{"formula": "Ag7Sn", "sg": "#225", "case": "neutral C interstitial (C_i), 32-atom cell", "xc": "PBEsol", "electronic DOS in a window of about ±0.4 eV centered on the Fermi energy [states/eV per atom]": 0.274}